DFT results

When the aqueous reaction H2O + GeH2F(SiH3) → GeH2F(OH) + SiH4 (undissociated molecules at 1 mol/L in pure water, no explicit solvent) is calculated with LC-ωPBE-D3(BJ)/SMD//B3LYP-D4 (remark: checked against only a few measurements), the Gibbs free energy of reaction at 25 °C is -28.7 kJ mol⁻¹.
We ran HSE06-D3//r2SCAN+rVV10 on CO adsorbed on low-quartz SiO2(10-10) with 7.6 vicinal silanols per nm² (associative (non-dissociative) adsorption at 0.76 nm⁻²) (remark: the same calculation in r2SCAN+rVV10 missed its lab check) and found that its adsorption energy (negative if bound) is -0.21 eV.